At the RPBE level, the Si-terminated fluorite CoSi2(111) / about 5 Å of melt-quenched TaN / Si-terminated fluorite CoSi2(111) junction (E_min of 3 small samples, layers bottom to top, close-packed rows parallel, leads mutually aligned) (remark: the same calculation in r2SCAN missed its lab check; a learned potential made the glass; the film has reacted with the leads) shows a rigid W_sep at the weakest rigid cut of 2.72 J m-2, a relaxed work of separation at the weakest unrelaxed cut of 1.70 J m-2, a rigid work of separation (between the lower CoSi2 and the TaN) of 2.72 J/m² and a rigid work of separation (between the TaN and the upper CoSi2) of 3.44 J/m².

According to RPBE, a ~10 Å melt-quenched Ta2ON barrier between hcp Ru(0001) contacts (lowest-energy of 3 small samples, layers listed bottom to top, close-packed rows parallel) (remark: the same calculation in r2SCAN missed its lab check; a learned potential made the glass) has a rigid W_sep at the weakest rigid cut of 2.61 J m-2, a relaxed work of separation at the weakest unrelaxed cut of 1.38 J m-2, a rigid work of separation between the lower Ru and the Ta2ON of 5.51 J m-2 and a rigid W_sep between the Ta2ON and the upper Ru of 5.02 J m-2.

At the r2SCAN level, the bcc Mo(110) / about 4 Å of melt-quenched MoO3 / bcc Mo(110) junction (mean of 3 small samples, listed from the bottom up, close-packed rows parallel) (remark: this method missed its lab check; a learned potential made the glass; the film has reacted with the leads) shows a rigid W_sep at the weakest rigid cut of 2.74 J m-2 and a relaxed work of separation at the weakest unrelaxed cut of 1.32 J m-2.

At the PBEsol level, the fcc Cu(111) – a-TiN – fcc Cu(111) junction, a-TiN melt-quenched and about 15 Å thick (minimum-energy sample among 3 small ones, layers listed bottom up, close-packed directions aligned, leads in twin orientation) (remark: the same calculation in r2SCAN missed its lab check; a learned potential made the glass; the film is partly ordered) shows a rigid W_sep at the weakest rigid cut of 2.61 J m-2, a relaxed work of separation at the weakest unrelaxed cut of 2.11 J m-2, a rigid work of separation between the lower Cu and the TiN of 2.61 J m-2 and a rigid W_sep between the TiN and the upper Cu of 2.73 J m-2.

According to RPBE, a ~4 Å melt-quenched TiO barrier between hcp Ru(0001) contacts (lowest-energy of 3 small samples, layers listed bottom to top, close-packed rows parallel) (remark: the same calculation in r2SCAN missed its lab check; a learned potential made the glass) has a rigid W_sep at the weakest rigid cut of 2.39 J m-2, a relaxed work of separation at the weakest unrelaxed cut of 0.70 J m-2, a rigid work of separation between the lower Ru and the TiO of 3.68 J m-2 and a rigid W_sep between the TiO and the upper Ru of 3.75 J m-2.

At the r2SCAN level, the L12 Al3Sc(111) / about 10 Å of melt-quenched TiN / L12 Al3Sc(111) junction (minimum-energy sample among 3 small ones, layers listed bottom up, close-packed directions aligned, leads in twin orientation) (remark: this method missed its lab check; a learned potential made the glass; the film has reacted with the leads; it has moments that may be an artifact) shows a rigid W_sep at the weakest rigid cut of 2.55 J m-2, a rigid work of separation (between the lower Al3Sc and the TiN) of 7.41 J/m² and a rigid work of separation (between the TiN and the upper Al3Sc) of 3.27 J/m².

At the r2SCAN level, the bcc Mo(110) / about 7 Å of melt-quenched Mo2O5 / bcc Mo(110) junction (the lowest in energy of 3 small samples, listed from the bottom up, close-packed rows parallel) (remark: this method missed its lab check; a learned potential made the glass; the film has reacted with the leads) shows a rigid W_sep at the weakest rigid cut of 2.76 J m-2, a relaxed work of separation at the weakest unrelaxed cut of 1.41 J m-2, a rigid work of separation between the lower Mo and the Mo2O5 of 8.98 J m-2 and a rigid W_sep between the Mo2O5 and the upper Mo of 6.87 J m-2.